First-principles data

r²SCAN run on L11 CoPt finished: density of states within about 0.2 eV of the Fermi energy = 0.867 states/eV per atom, ⟨vF⟩ = 4.501 10⁵ m/s, spin polarization around the Fermi energy = -62.24 %, maximum spin magnetic moment on a single atom = 2.067 μ_B; vs experimental value: CoPt (CuAuI type, P4/mmm): ordered moment 1.6 μB (for Co, atomically ordered)
GGA-PBEsol run on AlBBi2 (space group R3m), at 3 GPa finished: density of states within about 0.2 eV of the Fermi energy = 0.151 states/eV per atom, ⟨vF⟩ = 4.525 10⁵ m/s